DFT results

r2SCAN+rVV10 run on Mo(110), with half a layer of O in threefold hollows (2×1), reaction WF6 → WF5* + F* (dissociative adsorption), 1.12 nm² cell (remark: a structure isn't fully relaxed) finished: zero-point energy correction to the activation energy from the adsorbed state = -0.01 eV, ZPE(TS) − ZPE(separated reactants) = 0.01 eV
RPBE//rev-vdW-DF2 run on SiHCH3* → SiCH3* + H* on Ni/Si-terminated NiSi(111) (remark: the surface itself rearranges; the saddle is mainly another motion than the bond's breaking) finished: forward barrier E_a,fwd, referenced to the adsorbed reactant = 0.33 eV
CCSD(T)//ωB97X-D3(BJ) run on gaseous Ni(CO)(PH3), name: carbonyl(phosphine)nickel (remark: not checked against measurements; a large triples correction; an electronic state is unsure) finished: vertical ionization energy = 7.19 eV
HSE06-D3(BJ)//r2SCAN+rVV10 run on OH-covered a-SiO2 with 4.1 OH nm⁻², reaction O-H* + (O)2BCl* → (O)3B* + HCl (later ligand exchange; following O-H* + BCl3 → O-BCl2* + HCl and then O-H* + O-BCl2* → (O)2BCl* + HCl; the grafted B is bonded to two O of the surface), surface supercell of 1.45 nm² (remark: not checked against measurements; may be largely strain; one patch of a glass that a learned potential made) finished: energy change of reaction, final state = separated products = 1.54 eV, ΔE_rxn (adsorbed products, before desorption) = 1.27 eV, energy needed to release the adsorbed product into the gas phase = 0.26 eV
r2SCAN ΔSCF run on amorphous In-Zn mixed oxide with a molar In-to-Zn ratio of 1:1, O atom (neighbours Zn at 2.03 Å (which has 4 O), Zn at 2.07 Å (4 O), In at 2.10 Å (5 O), In at 2.18 Å (6 O); 2.52 Å from the defect) at an O vacancy holding one H (charge -1; as H on metal; the missing O was bonded to 2 In and 1 Zn; nearest metals In at 1.9 Å, Zn at 2.1 Å, In at 2.2 Å, In at 3.2 Å and Zn at 3.6 Å) (remark: not checked against measurements; a learned potential made the glass; the structure isn't a minimum in HSE06; it may ionize in a larger cell; metals trap two of the electrons, and in HSE06 such forms are almost never as stable as charge +1; without the cell's charged background, about 0.2 eV higher per unit of positive charge) finished: O 1s core-level shift (CLS) from the mean O binding energy in the pristine film = -0.08 eV
r2SCAN with half a core hole run on amorphous InGaZnO4 of low density (5.53 g/cm³), O atom (neighbours Ga at 1.83 Å (which has 4 O), Ga at 1.83 Å (4 O), In at 2.08 Å (5 O)), defect-free, quenched sample 4, 1 eV broadening, energy scale calibrated to ZnO's measured peak (remark: not checked against measurements; a learned potential made the glass) finished: O K-edge absorption cross section at the 1st of 2 peaks = 1.25 Mb, σ_abs at O K-edge peak 2 of 2 = 1.22 Mb
CCSD(T)//ωB97X-D3(BJ) run on gas-phase EI fragmentation pathway ClO3F + e⁻ → ClO3 + F⁺ + 2e⁻ (remark: not checked against measurements) finished: thermodynamic energy threshold E_thr at 0 K = 20.04 eV
r2SCAN meta-GGA run on MoSi2 (No. 139), freestanding nanowire (growth direction [110], diameter 0.95 nm), 24-atom Mo8Si16 repeat unit (remark: partly reconstructed from the ideal cut; magnetic here, unlike the bulk, perhaps spuriously; functionals differ widely on its moments; another spin state competes) finished: max. site magnetic moment = 0.12 μ_B, minimum atomic magnetic moment m_min (negative when opposite to the largest moment) = 0.00 μ_B, net magnetic moment per 24-atom cell (sum of atomic moments) = 0.66 μ_B
PBEsol ΔSCF on r2SCAN+rVV10 geometries run on bare Cu(111) surface, surface Cu atom (bonded to 9 Cu, and to Mo of the adsorbate; 0.2 Å below the adsorbate-free surface's top heavy atom) beside intact adsorbed MoCl5, adsorbed at an areal density of 1.14/nm² (remark: its lab check passed, but had no case like this; may include a change of magnetic state) finished: Cu 2p3/2 core-electron binding energy (CEBE) from E_F on a scale anchored to one measured line = 932.85 eV, Cu 2p3/2 chemical shift referenced to the substrate's own Cu 2p3/2 line = 0.03 eV
DFT-LDA run on rock salt AlN with Mg on 25% of the cation sites and Mo on 8.33% of the cation sites, stress-free, one quasi-random Al32Mg12Mo4N48 cell (remark: the same calculation in r2SCAN+rVV10 missed its lab check) finished: energy difference from the wurtzite phase, E − E_wurtzite = -15.0 meV per formula unit
r2SCAN ΔSCF on r2SCAN+rVV10 geometries run on clean (100) surface of TiN, N atom (in C6H18HfN3; bonded to 2 C and Hf) of the adsorbed product of the step Hf(NMe2)4 → Hf(NMe2)3* + NMe2*, adsorbed at an areal density of 0.86/nm² (remark: not checked against measurements; the program warned about the relaxation's electronic state; the product may have lower forms; the hole is probably overscreened in this small cell) finished: N 1s XPS chemical shift vs. N bonded to 2 C and Hf in tetrakis(dimethylamido)hafnium vapor with the work function of the adsorbate-free surface added = -1.06 eV, final-state (screening) part of the N 1s shift (relative to N bonded to 2 C and Hf in gaseous Hf(NMe2)4, after adding the adsorbate-free surface's work function) = -1.75 eV
r2SCAN+rVV10 run on a free-standing (-111) film of 5 cation layers cut from monoclinic (P21/c) HfO2, with 1 H2O taken up on each face per 44 Å² cell (remark: the same calculation in HSE06 missed its lab check; sensitive to the arrangement of H; the k-mesh can miss a band edge) finished: average bulk-referenced IP of the two surfaces = 6.45 eV
r2SCAN+rVV10 run on Li single atom on free-standing 1L h-BN with a 5-7-7-5 Stone-Wales defect, transition state for permeation through the layer (remark: the atom heals the defect) finished: z (mid-plane of the sheet = 0) = 0.01 Å, Bader charge of Li = 0.86 e, μ_Li (Hirshfeld) = 0.01 μ_B, net spin magnetization = 1 μ_B, minimum Li–N separation = 1.68 Å, minimum Li–B separation = 1.88 Å
r2SCAN+rVV10 run on layered hexagonal AlN alloyed with Mg and Si (12.5% and 12.5% of the cation sublattice, respectively), flat layers imposed, unstressed, disorder represented by a single Al36Mg6Si6N48 quasirandom cell finished: N effective coordination number = 4.5, average bond distance of N to its bonded neighbors = 1.934 Å
HSE06 hybrid DFT run on H interstitial near the amorphous Al2O3/amorphous InGaZnO4 interface, 0.1 Å from interface 2 in a-Al2O3, bonded to 1 O for q = +1 and to 1 Ga for q = -1 (remark: one site in one model; one charge is only metastable; the H stays a proton, with its electrons on the stack's own atoms; its depth differs with its charge; this method missed its lab check; includes rebonding) finished: charge transition level above the a-InGaZnO4 VBM for 0 → +1, at the fixed geometry of the initial charge state = 1.90 eV, structural relaxation energy after vertical charging, q = 0 to q = +1 = 3.35 eV, mass-weighted displacement ΔQ between charge states +1 and 0 = 13.2 amu^½ Å
r2SCAN+rVV10 run on dimerized Si(100)-(2×1) with one terminal Si-F bond per dimer atom, etch step (*Si)2(*SiF)SiF + HF(g) → (*Si)(*SiF)SiF2 + *SiH (HF breaking the Si-Si back bond; doped with P; P in place of a subsurface Si, two bonds from the site), in-plane cell area of 1.18 nm² (remark: not checked against measurements; a state is metallic, and so sensitive to the k-mesh; for very heavy doping, and the dopant's effect is uncertain by about 0.1 eV) finished: product energy minus the sum of the isolated reactant energies = -0.66 eV
rev-vdW-DF2 with HSE06 band edges run on wurtzite BeO (No. 186), interstitial nickel atom (Ni(i)), atoms exchanged with reservoirs of the pure elements (remark: a lower state may be missing; not checked against measurements) finished: ΔH_f (E_F = E_VBM + E_g/2) = 8.62 eV, most stable charge state with the Fermi level at midgap = 0.00 e
r2SCAN meta-GGA run on amorphous In-Ga-Zn oxide (In:Ga:Zn = 2:1:1), O atom (neighbours Ga at 1.91 Å (which has 5 O), Zn at 1.97 Å (4 O), In at 2.17 Å (6 O), Zn at 2.34 Å (5 O); 2.36 Å from the defect) at interstitial H (charge 0; as H on metal; nearest metals Ga at 1.9 Å, Zn at 2.6 Å, Ga at 2.7 Å, Ga at 2.8 Å and In at 2.9 Å) (remark: a learned potential made the glass; this form is never the stable one in HSE06) finished: one-third of the trace of the ¹⁷O hyperfine tensor = -20.9 MHz, principal ¹⁷O hyperfine coupling constant of smallest magnitude = 6.2 MHz, ¹⁷O hyperfine coupling A_yy (intermediate-magnitude principal value) = 6.5 MHz, largest-magnitude ¹⁷O A-tensor principal component = -75.3 MHz
RPBE//rev-vdW-DF2 run on AlH3(N(CH3)3) adsorbed on Al-terminated θ-CuAl2(001) precovered with 2.2 acac per nm², 1.83 nm² cell, acac: acetylacetonate (remark: the same calculation in rev-vdW-DF2 missed its lab check on clean surfaces; the surface itself rearranges; the layer rearranges into a higher form than its reference, and a lower one may exist; the layer has a lower arrangement that the search missed; the clean surface's cell may differ in width) finished: adsorption energy penalty vs. the clean surface (positive = weaker binding) = 1.53 eV
r2SCAN on HSE06 geometries run on wurtzite AlN (P63mc), As on Al's site, charge +1, spin 1/2, about Cs symmetry, nucleus: Al with 4 N at 1.88 to 1.90 Å, 7.71 Å from the atom with the most spin, mean of 2 alike (remark: this charge is never the stable one) finished: ²⁷Al C_Q = 1.73 MHz, ∫(ρ↑ − ρ↓) dV over the atom's Voronoi cell = 0.002 electrons
r2SCAN meta-GGA run on amorphous In-Zn mixed oxide with a molar In-to-Zn ratio of 1:3, O atom (bonded to 3 Zn; to 5 Zn without the defect; 2.96 Å from the defect) at interstitial H (charge +1; as a hydroxyl; nearest metals Zn at 2.4 Å, Zn at 2.5 Å, Zn at 2.6 Å, In at 2.7 Å and Zn at 2.8 Å) (remark: not checked against measurements; a learned potential made the glass; includes a lasting rearrangement of the glass; without the cell's charged background, about 0.2 eV higher per unit of positive charge; with the core hole its sign may differ) finished: initial-state oxygen 1s core-electron binding energy minus its mean value in the film without defects = -0.66 eV, O 1s binding energy shift without final-state effects, relative to the same atom in the absence of the defect = -0.78 eV
DD-PBE0 on HSE06 geometries run on wurtzite GaN (P63mc), As on N's site, charge +1, spin 1/2, about C1 symmetry, nucleus: Ga with 3 N at 1.92 to 1.93 Å and 1 As at 2.29 Å, 2.29 Å from the atom with the most spin (remark: the isotropic part lacks core polarization) finished: isotropic hf interaction constant a of ⁶⁹Ga = -45.3 MHz, b(⁶⁹Ga) (axial hf term, A∥ = a + 2b) = -1.69 MHz
HSE06 hybrid DFT run on polar-face SiO2/4H-SiC interface model 3, added F atom (bonded to 1 C at 1.43 Å; 0.7 Å into the amorphous SiO2 from the interface at the C face (000-1) of 4H-SiC) at a C dangling bond (backed by three Si) with added F (charge 0; at the interface at the C face (000-1) of 4H-SiC) in a stack (remark: one small model of the interface) finished: IAO atomic charge of fluorine in the electronic ground state = -0.33 e
PBE0-D3(BJ) run on the gas-phase reaction Si(OMe)3(OCH2CF3) → Si(OMe)3 + OCH2CF3 (remark: not checked against measurements) finished: BDE_298 = 497.4 kJ mol⁻¹, entropy change of the reaction at 298 K and 1 bar = 199 J/(mol K)
transition-state theory on rev-vdW-DF2//r2SCAN+rVV10 run on pristine Ru(0001), TiCl4 adsorbed on a full inhibitor layer of bis(dimethylamino)dimethylsilane (bound by SiMe2(NMe2)2 → SiC6H17N2* + ½ H2; 1.9 per nm²), less one molecule per cell,, supercell area of 1.57 nm² (remark: not checked against measurements; with estimated vibrations) finished: Arrhenius activation energy of molecular desorption at 250 °C = 2.92 eV, base-10 logarithm of the rate constant for desorption of the intact molecule in s⁻¹ at 150 °C = -17.2, base-10 logarithm of the rate constant for desorption of the intact molecule in s⁻¹ at 250 °C = -10.6, base-10 logarithm of the rate constant for desorption of the intact molecule in s⁻¹ at 350 °C = -6.1
HSE06 hybrid DFT run on an interstitial O2 molecule in amorphous Ga-Zn oxide (Ga:Zn = 1:1), at a site beside a void where it rests at charge 0 as a triplet O2 molecule, with O bonded to no metal, and O bonded to no metal, Fermi level at the conduction band minimum, against O2 gas (remark: a learned potential made the glass; not checked against measurements, and a related check on crystals missed; without dispersion; one site in one model) finished: formation energy in charge state 0 = 1.15 eV, formation energy in charge state -1 = 0.46 eV
r2SCAN meta-GGA run on amorphous In-Ga-Zn oxide (In:Ga:Zn = 10:1:1), In atom (bonded to 5 O; to 6 O without the defect; 3.40 Å from the defect) at interstitial H (charge -1; as a hydroxyl; nearest metals In at 2.6 Å, In at 2.6 Å, In at 2.6 Å, In at 2.7 Å and In at 3.4 Å) (remark: not checked against measurements; a learned potential made the glass; it may ionize in a larger cell; metals trap two of the electrons, and in HSE06 such forms are almost never as stable as charge +1; without the cell's charged background, about 0.2 eV higher per unit of positive charge; with the core hole its sign may differ) finished: initial-state indium 1s core-electron binding energy minus its mean value in the film without defects = 0.05 eV, In 1s binding energy shift without final-state effects, relative to the same atom in the absence of the defect = 0.09 eV
r2SCAN meta-GGA run on Ca-doped zinc-blende ZnO (25% of cations replaced), unstressed, disorder represented by a single Zn36Ca12O48 quasirandom cell (remark: the same calculation in HSE06 missed its lab check) finished: calculated band gap E_g (counting any defect levels) = 1.84 eV
r2SCAN meta-GGA run on heavily scandium-doped β-Ga2O3 (C2/m) with dopants occupying 8.33% of the gallium sites (3.2×10²¹ atoms/cm³), charge-neutral periodic doping, site bonded to 6 oxygen atoms, cell fixed to the undoped r2SCAN lattice, no spin-orbit interaction (remark: not checked against measurements) finished: number of free carriers per dopant atom in the host bands = 0.00
B3LYP-D4/C-PCM with 12 explicit outer waters run on C4H13N3 (solvent: water), singlet; ligand, in any protonation state: diethylenetriamine finished: average number of H-bonds donated to outer-shell waters = 0.7, mean number of H-bonds accepted by the solute from the outer waters = 3
r2SCAN + T-matrix and Boltzmann transport run on diamond (C), substitutional nickel atom (Ni(C)), defect density 1e20 cm-3, -1 charge state, 3 unpaired spins, electron-phonon scattering not included (remark: this method missed its lab check on dopants that give free carriers; leaves out scattering by the defect's spin or reorientation) finished: lattice thermal conductivity at 300 K with defect scattering from the mass difference only = 659 W/mK, LTC at 300 K with the defect modelled solely by changes in interatomic force constants = 972 W/mK
ωB97M-V//ωB97X-D3(BJ) run on dissociative attachment of a free electron to Si2Br6 (gas phase, products SiBr3SiBr2⁻ and Br), parent molecule: hexabromodisilane (remark: not checked against measurements) finished: thermodynamic energy threshold E_thr at 0 K = 0.33 eV